At the RPBE level, a (001) slab of MnRh$_{2}$ZnSb (P4/nmm) (remark: on (001), with the saddle 0.81 eV below the gas) shows a barrier to splitting gaseous O2 in RPBE of 0.00 eV.
At the RPBE level, a (0001) slab of Pd$_{2}$Cu (P$\bar{3}$m1) (remark: on (0001), next to Pd) shows a barrier to splitting gaseous O2 in RPBE of 0.89 eV, a transition-state energy for splitting O2 in RPBE of 0.89 eV and an energy of O2's fragments side by side in RPBE of -0.73 eV.
According to RPBE, the (001) surface of Ni3PdAu2 (C2/m) (remark: on (001), next to Au and Ni) has a barrier to splitting gaseous O2 in RPBE of 0.96 eV, a barrier to splitting adsorbed O2 in RPBE of 1.05 eV, a transition-state energy for splitting O2 in RPBE of 0.96 eV and an energy of O2's fragments side by side in RPBE of -0.20 eV.
At the RPBE level, a (110) slab of alpha-domeykite (Cu$_{3}$As) (remark: on (110), with the saddle 0.20 eV below the gas) shows a barrier to splitting gaseous O2 in RPBE of 0.00 eV.
At the RPBE level, the (001) surface of Mo4SiB4 (P-4m2) (remark: on (001), nearest to Si) shows a barrier to splitting gaseous O2 in RPBE of 0.03 eV and an energy of O2's fragments side by side in RPBE of -5.04 eV.